First-principles data

With HSE06, we obtain for the C_Ga-V_N associate in gallium nitride (remark: C_Ga–v_N can rearrange into a lower defect) an ε(+2/+4) − E_v of 0.48 eV, an E_c − ε(+2/+4) of 2.72 eV, an ε(+1/+2) − E_v of 2.32 eV, an E_c − ε(+1/+2) of 0.88 eV, an ε(0/+1) − E_v of 3.18 eV and an E_c − ε(0/+1) of 0.02 eV.